Computed values

Within PBEsol on r2SCAN geometries, an additional rhodium atom in the amorphous Ti$_{42}$C$_{17}$N$_{41}$ matrix (seeded in the largest open-volume sites and relaxed, site-averaged) (remark: not checked against measurements; a learned potential made the glass) is found to have a solution energy (against bulk Rh) of -0.01 eV. Within r2SCAN+rVV10 on r2SCAN geometries, an extra Sb atom in organosilicate glass (SiCOH) with two methyl groups to three Si (charge +1, Fermi level at mid-gap, mean over cells' lowest sites) (remark: not checked against measurements; the glass is a bond-switching model) is found to have a solution energy (against bulk Sb) of 2.62 eV and a solution energy (against a free Sb atom) of -0.18 eV. Within r2SCAN+rVV10 on r2SCAN geometries, one additional Al atom in an amorphous SiOₓ network with x = 1.75 (charge q = +2, E$_F$ − E$_{VBM}$ = E$_g$/2, mean of the per-cell minimum-energy sites) (remark: not checked against measurements; the glass is a bond-switching model) is found to have a solution energy (against bulk Al) of 4.06 eV and a solution energy (against a free Al atom) of 0.33 eV. Within r2SCAN+rVV10, one Ar atom in amorphous SiC:H with a hydrogen content of 42 at.% (simulation cell Si$_{40}$C$_{44}$H$_{60}$) (lowest-energy solute site in one amorphous cell, centred 2.85 Å from the nearest atom of the solute-free host, minimum solute–host separation r(Ar–H) = 2.86 Å) (remark: not checked against measurements; the glass is a bond-switching model) is found to have a solution energy (from the free gas, negative if bound) of -0.30 eV and a zero-point correction to the solution energy of 0.01 eV. Ga on Ti's site in TiAl3 (I4/mmm) was studied in PBEsol on r2SCAN geometries (remark: not checked against measurements), where its solution energy (against bulk Ga and bulk Ti) equals 2.34 eV. One H2O molecule in Al$_2$O$_3$ (amorphous) (lowest-energy solute site in one amorphous cell, centred 2.35 Å from the nearest atom of the solute-free host, minimum solute–host separation r(H–O) = 1.59 Å) was studied in PBE0-D3(BJ) on r2SCAN+rVV10 geometries (remark: not checked against measurements; a learned potential made the glass; bonds of the glass change; for the intact gas, which may also react with the glass), where its solution energy (from the free gas, negative if bound) equals -0.87 eV. Within RPBE on rescaled r2SCAN geometries, the V_Al–B complex in cubic RuAl (No. 221) (B adjacent to 8 Ru and 6 Al, including the cost of creating the vacancy, B$_2$H$_6$ as B source with H$_2$ as by-product, elemental reservoir for the removed Al) (remark: not checked against measurements) is found to have a solution energy (without zero-point energy) of 2.19 eV and a solution energy (with zero-point energy from r2SCAN) of 1.80 eV. Within RPBE on r2SCAN geometries, a Cu atom occupying an Ir lattice site in tetragonal IrO$_2$ (No. 136) (rich limits from the elemental reference phases or the onset of spontaneous vacancy formation, neglecting secondary compound phases) (remark: not checked against measurements; a structure wasn't relaxed in its final electronic state) is found to have a solution energy (Ir-rich, Cu from bulk Cu) of 0.68 eV and a solution energy (O-rich, Cu from bulk Cu) of -1.15 eV. Within DFT (r2SCAN), Br in an interstitial position in orthorhombic TiSi$_2$ (No. 70) (most stable configuration, Br on the site of a displaced Si atom, 5 Ti and 10 Si neighboring Br, host Si left off lattice positions, relative to Br$_2$ gas) (remark: not checked against measurements) is found to have a solution energy (without zero-point energy) of 3.94 eV and a solution energy (with zero-point energy) of 3.96 eV. an extra Al atom in organosilicate glass (SiCOH) with CH$_2$ as a quarter of its bridges (charge q = +1, E$_F$ − E$_{VBM}$ = E$_g$/2, mean of the per-cell minimum-energy sites) was studied in DFT (r2SCAN) (remark: not checked against measurements; the glass is a bond-switching model), where its solution energy (against bulk Al) equals 0.95 eV and its solution energy (against a free Al atom) equals -2.63 eV. Within RPBE on r2SCAN geometries, a Co atom occupying a W lattice site in trigonal W$_2$C (No. 162) (rich limits from the elemental reference phases or the onset of spontaneous vacancy formation, neglecting secondary compound phases) (remark: not checked against measurements) is found to have a solution energy (W-rich, Co from bulk Co) of 0.64 eV and a solution energy (C-rich, Co from bulk Co) of 0.59 eV. Within rev-vdW-DF2 on r2SCAN+rVV10 geometries, one Kr atom in HfSiO$_4$ (amorphous) (lowest-energy solute site in one amorphous cell, centred 2.77 Å from the nearest atom of the solute-free host, minimum solute–host separation r(Kr–O) = 2.85 Å) (remark: not checked against measurements; a learned potential made the glass) is found to have a solution energy (from the free gas, negative if bound) of 0.31 eV. Within RPBE on r2SCAN geometries, an extra Si atom in amorphous Ti42Si8N50 (relaxed from the largest voids, mean over sites) (remark: not checked against measurements; a learned potential made the glass; the glass settled further at some sites) is found to have a solution energy (against bulk Si) of 0.60 eV. an extra Sb atom in organosilicate glass (SiCOH) with CH2 as a quarter of its bridges (charge +3, Fermi level at mid-gap, mean over cells' lowest sites) was studied in PBEsol on r2SCAN geometries (remark: not checked against measurements; the glass is a bond-switching model), where its solution energy (against bulk Sb) equals 8.91 eV and its solution energy (against a free Sb atom) equals 5.81 eV. I in an interstitial position in cubic Rh (No. 225) (lowest-energy site, I referenced to gas-phase I2) was studied in RPBE on rescaled r2SCAN geometries (remark: not checked against measurements; the small cell strains the interstitial, raising its energy), where its solution energy (without zero-point energy) equals 7.95 eV and its solution energy (with zero-point energy from r2SCAN) equals 7.98 eV. Within PBEsol on rescaled r2SCAN geometries, the V_Al–O complex in trigonal Ni$_2$Al$_3$ (No. 164) (the lowest of the inequivalent Al sites, O next to 3 Al, one Ni atom moved from its own site to a site of Al, including the vacancy's formation, O taken from H2O with release of H2, removed Al referred to the pure element) (remark: not checked against measurements) is found to have a solution energy (without zero-point energy) of 2.43 eV and a solution energy (with zero-point energy from r2SCAN) of 2.21 eV.